{"compound": "TiSiO4", "space_group": "Cmmm", "method": "vdW-DF3-opt1", "min. optical phonon freq. at Γ (imag. as negative) [cm⁻¹]": 103.4}
{"compound": "SrNaSeCl", "space_group": "R3m", "method": "DFT-PBEsol", "calculated band gap Eg [eV]": 2.6}